Simulation summary

When a neutral oxygen-site vacancy in SnZrO3 (R-3, rhombohedral) (supercell of 40 atoms) is calculated with hybrid DFT (HSE06), the calculated HOMO-LUMO gap is 1.621 eV. When the (010) surface plane of KNa2P (Pmmn, orthorhombic) (12.8 Å thick film) is calculated with PBEsol+D3(BJ)-ATM, the surface energy γ is 0.56 J m-2. When Ra2LuSbO6 (Fm-3m, cubic) is calculated with DFT (PBEsol), the B_0 is 143 GPa. When a tungsten atom occupying a titanium lattice site (site 1 of 5) in Ti5Ta3N4 (P4mm, tetragonal) (1 in every 20 substituted) is calculated with BEEF-vdW, the substitution energy E_sub is 0.28 eV.